rev-vdW-DF2 gives the band of the O-H stretch of weakly hydrogen-bonded OH bonded to two Hf (the lower in wavenumber of 2 such; one mode per cell) at the reacting site after the step O-H* + HfCl4 → O-HfCl3* + HCl on amorphous HfO2 with 6.7 OH/nm² (1.2 nm² supercell) (remark: one small patch, and a learned potential made the glass; the product may have lower forms) a mean length of the stretching bonds of 0.979 Å.